1. monoclinic Sr-Cu-Ga compound Sr$_{3}$Cu$_{2}$Ga$_{4}$ (space group #12): r²SCAN volume per atom 24.5 Å^3/atom
2. triclinic LaAg$_{2}$CuF$_{8}$ (lanthanum silver copper fluoride) (space group #2): r2SCAN+U density of states at the Fermi level 0.40 per eV per atom